DFT results

compound & space group & functional & calculated least direct gap [eV] & calculated band gap with spin-orbit coupling [eV] \\
\hline
HP2-silicon disulfide & P21/c & HSE06 & 3.86 & 3.86 \\